When Sb substituting for Ta (6-fold site) in Ta2NbN3 (P-62c) (1 in 12) is calculated with DFT-r2SCAN, the DOS near EF (about ±0.4 eV) is 0.142 states/eV per atom.
We ran DFT-PBE on a (11-20)-oriented surface of hexagonal MnSb (8.2 Å thick layer) and found that its DOS near EF (about ±0.4 eV) is 0.660 states/eV per atom, its spin polarisation of the electronic states near the Fermi level is -12.01 % and its maximum local spin moment is 3.488 Bohr magnetons.
When a (11-20)-oriented surface of trigonal AlGaAsSb (P3m1, No. 156) (8.4 Å thick layer) is calculated with PET-OMat-S (machine-learned potential), the surface formation energy is 0.45 J/m².
We ran DFT-r2SCAN on a (100)-oriented surface of tetragonal ordered InP0.8As0.2 (I-4m2, No. 119) (6.4 Å thick layer) (remark: doubtful: it includes the strain energy of another functional's geometry) and found that its surface formation energy is 0.73 J/m².
When neutral V_{Ga} in trigonal ordered Ga0.5Al0.5N (P3m1, No. 156) (36-atom simulation cell) is calculated with revPBE+D3 (remark: doubtful), the net spin magnetic moment per cell is 3 Bohr magnetons.
We ran DFT-PBE on neutral V_{Cd} (next to 3 S and 1 Te) in monoclinic ZnMgCd2S3Te (Pm, No. 6) (32-atom simulation cell) (remark: doubtful: the moment doesn't fit the electron count, so bands are partly filled on this k-mesh) and found that its net spin magnetic moment per cell is 1.03 Bohr magnetons and its maximum local spin moment is 0.306 Bohr magnetons.
We ran optB86b-vdW on InGaS2 (P-6m2) (remark: doubtful: it includes the strain energy of another functional's geometry) and found that its enthalpy of formation is -0.66 eV/atom.
We ran LDA+U on Zn_{Fe} (4-fold site) in magnetite (Fe3O4) (Fd-3m, No. 227) (1 of 12 replaced) and found that its DOS near EF (about ±0.4 eV) is 0.221 states/eV per atom, its spin polarisation of the electronic states near the Fermi level is -96.57 %, its net spin magnetic moment per cell is 22 Bohr magnetons and its maximum local spin moment is 3.931 Bohr magnetons.